Calculated properties

Copper atoms randomly occupying cobalt lattice sites in cubic CoSi2 (Fm-3m, cubic) (12.1 per 100 lattice sites, or 36% of the Co sites) was studied in GGA-PBEsol, where its typical dNN(Cu–Cu) equals 3.79 Å, its typical interatomic distance from copper to the closest cobalt atom equals 3.78 Å, its typical interatomic distance from copper to the closest silicon atom equals 2.34 Å, its typical dNN(Co–Co) equals 3.79 Å, its typical interatomic distance from cobalt to the closest silicon atom equals 2.27 Å and its typical dNN(Si–Si) equals 2.61 Å.